Calculated properties

An H atom (neighbours Ga at 1.63 Å (which has 3 O), Zn at 1.78 Å (3 O); nearest O at 2.67 and 2.77 Å) at an O vacancy holding two H (charge 0; as two H on metals; the missing O was bonded to 2 In, 1 Ga and 1 Zn; nearest metals Ga at 1.7 Å, Zn at 2.1 Å, In at 2.5 Å, In at 2.8 Å and Ga at 2.9 Å) in low-density a-InGaZnO4 model with ρ = 5.53 g·cm⁻³ was studied in LAK on r2SCAN geometries (remark: such values missed their lab check, which had only other elements; a learned potential made the glass), where its ²H C_Q equals 0.087 MHz and its electric-field-gradient (EFG) asymmetry η equals 0.07.
An H atom (of a hydroxyl; nearest O at 0.999 and 1.64 Å; its O has In at 2.21 Å (which has 6 O), In at 2.21 Å (5 O), In at 2.21 Å (6 O)) at interstitial H (charge +1; as a hydroxyl; nearest metals Ga at 2.4 Å, In at 2.6 Å, In at 2.6 Å, Zn at 2.7 Å and In at 2.8 Å) in a-In–Ga–Zn–O with cation ratio In:Ga:Zn = 3:1:2 was studied in LAK on r2SCAN geometries (remark: such values missed their lab check, which had only other elements; a learned potential made the glass), where its ²H C_Q equals 0.191 MHz and its electric-field-gradient (EFG) asymmetry η equals 0.06.